First-principles data

We ran rev-vdW-DF2 on the band of the antisymmetric N-H stretch of NH2 bonded to Si (3 modes per cell) at the reacting site before the step N-H* + SiMe3(NMe2) → N-SiMe3* + HNMe2 on Si(100)-(2×1), with one NH2 and one H on each dimer, and every NH2 on the same side of the row (1.2 nm² cell) and found that its avg. bond length (stretching bonds) is 1.024 angstrom.